Simulation summary

Crystal & Symmetry & Case & Functional & Remark & Result \\
\hline
FeCo₂Pt₃Ni₂ & P4mm & (110) facet, d_slab = 3.8 Å & PBEsol & - & density of states within about 0.2 eV of the Fermi energy 1.318 states/eV per atom; spin polarization around the Fermi energy -62.26 %; maximum site-projected spin moment 3.043 μB \\
Fe2Pt2Pd5 & C2/m & (100) surface, 8.2 Å film & r2SCAN & doubtful: it includes the strain energy of another functional's geometry & γ_surf 1.92 J/m2 \\
LaCrS₃ & Pnma & - & PBEsol+SOC & - & maximum site-projected spin moment 2.867 μB; maximum on-site orbital magnetic moment (absolute value) 0.021 μB \\
Zn₂In₂O₅ & R3m & (112̄0) facet, d_slab = 3.4 Å & r2SCAN+D3(BJ)-ATM & - & VBM depth below vacuum 5.88 eV \\
Ag₆GeSO₈ & I4₁/amd & tungsten substitutional on silver (W(Ag)) (5-fold site), 1 of 12 replaced & PBEsol0 & doubtful: the run may have ended in a false, metastable or unconverged electronic or spin state & computed HOMO-LUMO energy gap ΔE_HL 0.000 eV \\
Ba₃Sn₂O₇ & I4/mmm & vanadium substitutional on tin, 1 of 4 replaced & r2SCAN & - & lattice parameter along the a axis 4.121 angstrom; lattice parameter c 21.36 angstrom; average bond length at the dopant site (6 nearest neighbors) 1.979 angstrom; change in average atomic volume -2.227 % \\
Mn4Rh3AuSb4 & P-43m & - & LAK & - & density of states within about 0.4 eV of the Fermi energy 0.458 states/eV per atom; spin polarization around the Fermi energy 16.40 %; maximum site-projected spin moment 4.148 μB; excess enthalpy over a mechanical mixture of F4̄3m MnRhSb and F4̄3m MnAuSb -25.2 meV/atom \\
Sc₂VAlO₆ & R3 & silicon substitutional on aluminum (Si(Al)), 1 of 4 replaced & optPBE-vdW & - & net spin magnetic moment per cell 9 μB; maximum site-projected spin moment 1.929 μB \\